Calculated properties

Sc2Se2Te in Immm, #71 by r2SCAN+SOC -> enthalpy of formation -1.8 eV per atom
Y2Ag4GaSi3 in Amm2 by GGA-PBEsol -> enthalpy of formation -0.5 eV per atom
defect chalcopyrite CdAl2Te4 in I-4 by LAK -> enthalpy of formation -0.6 eV per atom
Lu2RhNi3 in R-3m, #166 by r2SCAN+rVV10 -> enthalpy of formation -0.6 eV per atom
HfZrO4 (HZO) in P21/m, #11 by LDA -> enthalpy of formation -3.9 eV per atom
NaInH4 in Cmcm, #63 by GAM (remark: doubtful: it relaxed to a cell whose proportions differ from the given one's by over 8%) -> enthalpy of formation 0.1 eV per atom
Y4AuZn in P4/mmm, #123 by MACE-MPA-0 (machine-learned potential) -> enthalpy of formation -0.4 eV per atom
ZrSe2I2 in C2/m, #12 by LDA (remark: doubtful: it includes the strain energy of another functional's geometry) -> enthalpy of formation -1.1 eV per atom
ZnV2Te4 in C2/m, #12 by r²SCAN -> enthalpy of formation -0.5 eV per atom
Hf2GaC in R3m, #160 by HSE06 (remark: doubtful: it includes the strain energy of another functional's geometry) -> enthalpy of formation -0.8 eV per atom
V4NiPd in Cmmm by HSE06 -> enthalpy of formation -0.2 eV per atom
GaAlB2P4 in Amm2, #38 by WC (remark: doubtful: it includes the strain energy of another functional's geometry) -> enthalpy of formation -0.2 eV per atom
Ba2Cd3AgGe4 in C222, #21 by GGA-PBEsol -> enthalpy of formation -0.4 eV per atom
NaLiZnGeSe4 in Pc, #7 by PBEsol+D3(BJ) -> enthalpy of formation -0.7 eV per atom
MoPtS3Te in P3m1, #156 by r2SCAN+rVV10 -> enthalpy of formation -0.5 eV per atom
Y2AgGa in P4/mmm, #123 by PBEsol+SOC (remark: doubtful: it includes the strain energy of another functional's geometry) -> enthalpy of formation -0.5 eV per atom
ScNiAs in F-43m, #216 by LDA -> enthalpy of formation -1.1 eV per atom
Zr6RuIn2 in P-62m, #189 by r²SCAN -> enthalpy of formation -0.4 eV per atom
Ag2In3Al3 in R32, #155 by PET-OMAD-S (machine-learned potential) -> enthalpy of formation 0.1 eV per atom
Pd6Au2Mg3Cd in I4mm, #107 by GGA-PBEsol -> enthalpy of formation -0.5 eV per atom
ZrRhPdPt in Pmmm by r²SCAN -> enthalpy of formation -0.9 eV per atom
Ta2MoWC3 in R3m, #160 by HSE06 (remark: doubtful: it includes the strain energy of another functional's geometry) -> enthalpy of formation -0.3 eV per atom
Ta3VMo2 in P4/mmm, #123 by GGA-PBEsol -> enthalpy of formation -0.1 eV per atom
La2TeS in P63/mmc by LAK -> enthalpy of formation -2.1 eV per atom
ZnY3C in Pm-3m by r²SCAN -> enthalpy of formation -0.4 eV per atom
InScGaY2N5 in Cm, #8 by LDA (remark: doubtful: it includes the strain energy of another functional's geometry) -> enthalpy of formation -1.4 eV per atom
Cu2ZnCl4 in I-42m by PBEsol+D3 -> enthalpy of formation -0.8 eV per atom
Ba2SiGeO6 in P21, #4 by MS0 (remark: doubtful: it includes the strain energy of another functional's geometry) -> enthalpy of formation -2.8 eV per atom
Cu2NiSiS3Te in Cm by r²SCAN -> enthalpy of formation -0.4 eV per atom
Ni2AuSn2 in P3m1, #156 by MACE-MPA-0 (machine-learned potential) -> enthalpy of formation -0.2 eV per atom
Ga5Al3N7Sb in P3m1, #156 by GGA-PBEsol -> enthalpy of formation -0.7 eV per atom
Sn3TeS3Se2 in P3m1, #156 by r2SCAN+D3(BJ) -> enthalpy of formation -0.4 eV per atom